Calculated properties

Compound, Space group, System, Method, Remark, Result, lab value
tetragonal ordered Cs0.5K0.25Rb0.25CaSb, I4mm, under uniaxial strain of -1.5% in the [100] direction, PBEsol, -, lowest optical phonon at the zone centre (negative if imaginary) 36.87 cm⁻¹; mean electronic relative permittivity 6.328; long-wavelength refractive index (mean over directions) 2.515, -
cubic ordered HgTe0.25S0.75, P-43m, -, r²SCAN, -, energy of formation -0.17 eV/atom, -
hexagonal PPdTi, P-62m, -, optB86b-vdW, doubtful: it includes the strain energy of another functional's geometry, energy of formation -0.93 eV/atom, -
tetragonal ordered CsSrSb0.5As0.5, P4mm, -, r²SCAN, -, volume 45.0 Å³/atom, -
scheelite-type CaMoO4, -, +2% (110) biaxial strain, HSE06+BSE, -, binding energy of the lowest direct exciton 1.393 eV; energy of the lowest bright exciton 3.782 eV; refractive index at 589 nm with excitons 2.093, "unstrained CaMoO4 (powellite, I41/a): refractive index = 1.97 (at 589 nm, anisotropic crystal)"
trigonal CaNa2O2, P-3m1, -, HLE16, -, mean electron mass 0.54 m_e, -
NaSbSe2, R-3m, -, r²SCAN, without LO-TO splitting, top optical phonon 193 cm-1, -
tetragonal CdNaRbSe2, I-4m2, -, PBEsol, -, elastic Debye temperature 162.1 K, -